First-principles data

Crystal  Case  Functional  Remark  Molecular E_ads, negative for exothermic adsorption [eV]
amorphous SiO2 with 4.1 OH per nm²  trihydrido(trimethylamine)aluminium adsorbed on a full inhibitor layer of (dimethylamino)trimethylsilane (bound by SiMe3(NMe2) + H* → SiC3H9* + C2H7N; 2.8 per nm²), 1.45 nm² cell  ωB97M-V//r²SCAN+rVV10  not checked against measurements; one patch of a glass that a learned potential made; the slab has a lower form  -0.51